Simulation summary

Crystal	Space group	System	Method	Remark	Result
Ga₃Al₃P₅As	No. 3	neutral P-on-Al antisite (next to 1 As and 3 P), 24-atom cell	HSE06	doubtful	computed maximum bandgap in the neighbourhood of the Fermi energy 0.765 eV; cell spin magnetic moment 0.250 Bohr magnetons; max. atomic spin moment ms 0.040 Bohr magnetons
CsCuSe₄	No. 19	neutral Cu vacancy, 48-atom cell	WC	-	computed maximum bandgap in the neighbourhood of the Fermi energy 0.572 eV; computed ε(lowest unoccupied) − ε(highest occupied) 0.000 eV
Ga₂PSb	No. 1	neutral Ga vacancy (site 5 of 6), 24-atom cell	HSE06	-	computed maximum bandgap in the neighbourhood of the Fermi energy 0.457 eV; computed ε(lowest unoccupied) − ε(highest occupied) 0.000 eV
BiAs₃Se₆	No. 11	Sb on the Se site (site 2 of 6), 1 in 24	OFR2	doubtful	computed maximum bandgap in the neighbourhood of the Fermi energy 0.484 eV